{"compound": "trigonal Mg₆IrBi₂", "space_group": "P31m, trigonal", "system": "manganese substitutional on iridium, substitution level 1/6", "method": "r²SCAN+rVV10", "N(E) within ~0.4 eV of EF [states/eV per atom]": 0.295, "spin polarization P close to the Fermi level [%]": -5.83, "maximum atom-resolved spin moment [μB]": 4.020}
{"compound": "Cd2Zn3O5", "space_group": "R-3m", "system": "Mn substituting for Zn (site 1 of 2), 1 in 12", "method": "HSE06", "total spin moment per cell [μB]": 5, "maximum atom-resolved spin moment [μB]": 4.453}